F on O's site next to a vacancy of Be in wurtzite BeO [P63mc] (charge -1, atom: Be with 3 O at 1.60 to 1.63 Å and 1 F at 1.68 Å, 1.7 Å from the defect) was studied in r²SCAN ΔSCF (remark: such values missed their lab check, which had only other elements), where its binding-energy shift of the Be 1s photoemission peak from its position in the defect-free material equals 0.27 eV.
Within HSE06 ΔSCF on r²SCAN geometries, a Be–P defect pair (Be_Si–P_Si) in 4H-SiC (4H polytype, charge -1, on the Si site with 4 C at 1.88 to 1.89 Å and the Si site with 4 C at 1.89 to 1.90 Å, atom: Be with 4 C at 1.87 to 1.97 Å, part of the defect) (remark: such values missed their lab check, which had only other elements) is found to have a ΔEB(Be 1s) relative to Be_Si (q = -2) of 0.49 eV.
A P–Be defect pair (P_N–Be_i) in GaN (charge +2, atom: Be with 3 N at 1.70 Å and 6 Ga at 2.27 to 2.59 Å, part of the defect) was studied in PBEsol ΔSCF on r²SCAN geometries (remark: such values missed their lab check, which had only other elements), where its ΔEB(Be 1s) relative to Be_Ga (q = -1) equals 2.85 eV.